DFT results

## triclinic C₆H₁₄ClNO₃Zn (space group #2)
r²SCAN+rVV10 results
energy above hull (E_hull): 157 meV per atom
atomisation energy per atom: 4.12 eV/atom
D_calc: 1.86 g/cc